DFT results

zinc indium gallium oxide ZnInGaO4 in R3m, #160, substitutional manganese on the zinc site, ordered structure, charge state +3, 2 unpaired electrons, free-carrier scattering neglected, defect concentration 1 × 10²⁰ cm⁻³ by r²SCAN + T-matrix and Boltzmann transport (remark: this method missed its lab check on dopants that give free carriers; leaves out scattering by the defect's spin or reorientation; the real, disordered material conducts heat much less well) → average defect scattering rate of 0.5 THz phonons from mass contrast alone 0.00014 ns⁻¹, average defect scattering rate of 1 THz phonons from mass contrast alone 0.0024 ns⁻¹, average defect scattering rate of 1.5 THz phonons from mass contrast alone 0.014 ns⁻¹, average defect scattering rate of 2 THz phonons from mass contrast alone 0.056 ns⁻¹, average defect scattering rate of 3 THz phonons from mass contrast alone 0.71 ns⁻¹, average defect scattering rate of 4 THz phonons from mass contrast alone 2.7 ns⁻¹
4H-SiC in P63mc, #186, substitutional ruthenium on the silicon site, 4H, hexagonal Si site, charge state +1, 1 unpaired electron, defect concentration 1×10²⁰ cm⁻³, free-carrier scattering neglected by HSE06 (partly with r²SCAN force constants) + T-matrix and Boltzmann transport (remark: the same calculation in r2SCAN missed its lab check on dopants that give free carriers; leaves out scattering by the defect's spin or reorientation; rough, as its electronic state depends on the k-points; the force constants are rough) → average defect scattering rate of 2 THz phonons from mass contrast alone 0.59 ns⁻¹, average defect scattering rate of 3 THz phonons from mass contrast alone 4.2 ns⁻¹, average defect scattering rate of 4 THz phonons from mass contrast alone 24 ns⁻¹, average defect scattering rate of 6 THz phonons from mass contrast alone 350 ns⁻¹, average defect scattering rate of 8 THz phonons from mass contrast alone 89 ns⁻¹, average defect scattering rate of 12 THz phonons from mass contrast alone 63 ns⁻¹